Computed values

| Formula | Space group | Case | Method | Remark | Result |
|---|---|---|---|---|---|
| Nb3CuAu2Zn6 | Cmmm | -3.6% uniaxial strain along [010], other dimensions held | DFT-PBEsol | doubtful | strain energy per atom 12.57 meV per atom |
| ordered Ba0.75Sr0.25HfO3 | Amm2, orthorhombic | +3.6% (001) biaxial strain | PET-MAD-S 1.6 (machine-learned potential) | doubtful | strain energy per atom 35.17 meV per atom; mean in-plane stress σ_∥ (positive = tensile) 10.52 GPa |
| LiNbO2 | P63/mmc | -3% uniaxial strain along [11-20] | r2SCAN+D3(BJ)-ATM | - | strain energy per atom 11.96 meV per atom; applied uniaxial stress (σ > 0 for tension) -13.82 GPa |
| InAlN2 | R-3m | +2.4% biaxial strain in the (0001) plane | DFT-PBEsol | - | strain energy per atom 17.40 meV per atom; mean in-plane stress σ_∥ (positive = tensile) 11.02 GPa |
| SnSi2Ge3 | I-4m2, tetragonal | uniaxially strained by -2% along [001] | DFT-PBEsol | - | strain energy per atom 2.583 meV per atom; applied uniaxial stress (σ > 0 for tension) -1.717 GPa |
| RbK2H2F | I4/mmm, tetragonal | under biaxial strain of +1.5% in the (001) plane, other dimensions fixed | DFT (LDA) | - | strain energy per atom 1.825 meV per atom; mean in-plane stress σ_∥ (positive = tensile) 0.939 GPa |
| CsNO3 | Pmmn, orthorhombic | +1% (100) biaxial strain | SOGGA | - | strain energy per atom 0.274 meV per atom; mean in-plane stress σ_∥ (positive = tensile) 0.467 GPa |
| Ga2AlTe3 | C2/m | +2.4% uniaxial strain along [010], other dimensions held | rVV10 | - | strain energy per atom 3.639 meV per atom; applied uniaxial stress (σ > 0 for tension) 1.494 GPa |
| MgCu2SiS4 | I-42m, tetragonal | under biaxial strain of +2.25% in the (001) plane, other dimensions fixed | PET-OMat-S (machine-learned potential) | - | strain energy per atom 9.871 meV per atom; mean in-plane stress σ_∥ (positive = tensile) 3.523 GPa |
| CsRbHOCl | P1, triclinic | +1.5% (001) biaxial strain | DFT-PBEsol | - | strain energy per atom 1.254 meV per atom; mean in-plane stress σ_∥ (positive = tensile) 0.498 GPa |
| Pb4SnSTe4 | R-3m, rhombohedral | +1% (10-10) biaxial strain | r2SCAN+rVV10 | - | strain energy per atom 1.522 meV per atom; mean in-plane stress σ_∥ (positive = tensile) 0.751 GPa |
| L12 CrNi3 | Pm-3m, cubic | uniaxially strained by -2% along [001] | MEAM (force field) | - | strain energy per atom 1.708 meV per atom; applied uniaxial stress (σ > 0 for tension) -2.419 GPa |
| Cd2SSe | P-4m2 | +4.5% biaxial strain in the (110) plane | DFT (LDA) | - | strain energy per atom 13.97 meV per atom; mean in-plane stress σ_∥ (positive = tensile) 1.953 GPa |
| ordered Mg0.25Cd0.75S0.5Se0.5 | R3m, rhombohedral | -2% (0001) biaxial strain | r2SCAN+SOC | - | strain energy per atom 7.386 meV per atom; mean in-plane stress σ_∥ (positive = tensile) -2.888 GPa |
| zinc-blende BN | - | uniaxially strained by +1.2% along [001] | AM05 | - | strain energy per atom 1.826 meV per atom; applied uniaxial stress (σ > 0 for tension) 8.705 GPa |
| AlB3N4 | P-4m2, tetragonal | +2.4% (001) biaxial strain | CHGNet 0.3.0 (machine-learned potential) | - | strain energy per atom 10.19 meV per atom; mean in-plane stress σ_∥ (positive = tensile) 9.747 GPa |
| In4Al2P3Sb3 | P3m1, trigonal | uniaxially strained by -1.6% along [11-20] | MACE-MPA-0 (machine-learned potential) | - | strain energy per atom 1.474 meV per atom; applied uniaxial stress (σ > 0 for tension) -1.012 GPa |
| BaGa | R-3m, rhombohedral | uniaxially strained by +3% along [11-20] | PET-OMat-S (machine-learned potential) | - | strain energy per atom 4.238 meV per atom; applied uniaxial stress (σ > 0 for tension) 1.057 GPa |
| TaN | I41md | +2.4% biaxial strain in the (001) plane, other dimensions held | SevenNet-l3i5 (machine-learned potential) | - | strain energy per atom 31.51 meV per atom; mean in-plane stress σ_∥ (positive = tensile) 18.45 GPa |
| BaIrRhO6 | P312, trigonal | +1% strain along the [0001] axis, no transverse cell relaxation | HISS+SOC | - | strain energy per atom 0.502 meV per atom; applied uniaxial stress (σ > 0 for tension) 1.096 GPa |
| Cd4MgS4Se | R3m | +0.8% biaxial strain in the (11-20) plane | DFT-r2SCAN | - | strain energy per atom 0.907 meV per atom; mean in-plane stress σ_∥ (positive = tensile) 0.711 GPa |
| Cs2Rb2BeAsP | R3m, rhombohedral | +1.5% (0001) biaxial strain | PET-OMat-S (machine-learned potential) | - | strain energy per atom 1.602 meV per atom; mean in-plane stress σ_∥ (positive = tensile) 0.408 GPa |
| CaZr2TeO8 | Cmmm, orthorhombic | +3% (001) biaxial strain | DFT-PBEsol | - | strain energy per atom 20.77 meV per atom; mean in-plane stress σ_∥ (positive = tensile) 8.364 GPa |
| ordered GeS0.2Se0.6Te0.2 | R3m, rhombohedral | +1% (0001) biaxial strain | DFT (LDA) | - | strain energy per atom 1.545 meV per atom; mean in-plane stress σ_∥ (positive = tensile) 1.106 GPa |